Calculated properties

PBEsol predicts that a sheet of BiAsSe2Te (remark: doubtful) has an ionization energy of 5.69 eV.
PBEsol predicts that a sheet of InOCl has an ionization energy of 7.69 eV.
PBE gives a sheet of LaOBiS2 (+1% in-plane biaxial strain) an ionization energy of 5.33 eV.
r2SCAN gives a sheet of ZrPtS2Se2 (+3.2% biaxial strain in its plane) (remark: doubtful) an ionization energy of 6.34 eV.
rSCAN predicts that a sheet of Cd2AsI (in the Cd2AsBr lattice) has an ionization energy of 4.30 eV.
rVV10 gives a sheet of indium aluminum gallium selenide (In3AlGa2Se6) (+1.2% in-plane biaxial strain) (remark: doubtful) an ionization energy of 6.11 eV.
PBE predicts that a sheet of Hf3S4Se2 (+1.5% in-plane biaxial strain) has an ionization energy of 6.06 eV.
PBE predicts that a sheet of GeSe (+0.75% biaxial strain in its plane) has an ionization energy of 5.18 eV.
PBEsol gives a sheet of hafnium zirconium tin selenide (HfZrSnSe6) an ionization energy of 5.73 eV.
PBE predicts that a sheet of Hf2ZrS3Se3 has an ionization energy of 5.82 eV.
PW91 gives a sheet of SnZnSSe (remark: doubtful) an ionization energy of 4.97 eV.
PBE gives a sheet of Mn2PSbS6 (on the lattice of Mn2PAsS6) (remark: doubtful) an ionization energy of 4.88 eV.
r2SCAN gives a sheet of Al3TeSeS an ionization energy of 5.88 eV.
HSEsol predicts that a sheet of ordered In0.5Ga0.5Se (remark: doubtful) has an ionization energy of 6.40 eV.
PBE predicts that a sheet of tin zirconium fluoride (SnZrF6) (-1% in-plane biaxial strain) has an ionization energy of 6.92 eV.
PBEsol predicts that a sheet of GeBi2S2Te2 (uniaxial ΔL/L_0 = +1.6% along the in-plane direction orthogonal to a shortest lattice vector) (remark: doubtful) has an ionization energy of 5.63 eV.
r2SCAN gives a sheet of lutetium chloride (LuCl3) an ionization energy of 8.60 eV.
PBEsol predicts that a sheet of Bi3SbTe6 has an ionization energy of 5.24 eV.
HSE06 gives a sheet of ordered InSe0.5S0.5 (remark: doubtful) an ionization energy of 6.80 eV.
HSE06@PBE gives a sheet of ZrNCl (-1.2% in-plane biaxial strain) an ionization energy of 7.03 eV.
MS2 gives a sheet of ordered W0.5Mo0.5S2 (uniaxial ΔL/L_0 = +2% along the in-plane direction orthogonal to a shortest lattice vector) an ionization energy of 5.93 eV.
PBEsol predicts that a sheet of HfSSe has an ionization energy of 5.70 eV.
rSCAN predicts that a sheet of CuI has an ionization energy of 4.98 eV.
HSE06 gives a sheet of SnSeTe (remark: doubtful: this k-mesh is coarse for a metal) an ionization energy of 5.87 eV.
PBE gives a sheet of Hf4SeS7 (remark: doubtful) an ionization energy of 6.21 eV.
r2SCAN predicts that a sheet of GaS (on the lattice of GaSe) has an ionization energy of 6.31 eV.
PBEsol predicts that a sheet of BiSbSe2Te has an ionization energy of 5.60 eV.
PBEsol gives a sheet of indium aluminum gallium telluride (In4AlGaTe6) (remark: doubtful) an ionization energy of 5.47 eV.
HSE06 predicts that a sheet of ordered Hf0.5Ti0.5SSe (uniaxial strain of +0.5% parallel to the shortest primitive vector) has an ionization energy of 6.04 eV.
PBEsol gives a sheet of tungsten molybdenum sulfide (WMo2S6) (+1.6% in-plane biaxial strain) an ionization energy of 5.86 eV.
r2SCAN predicts that a sheet of lead sulfide (PbS) has an ionization energy of 4.65 eV.
PBE0@PBE predicts that a sheet of SnPt2S2Te3Se (uniaxial strain of -2.4% parallel to the shortest primitive vector) (remark: doubtful) has an ionization energy of 5.89 eV.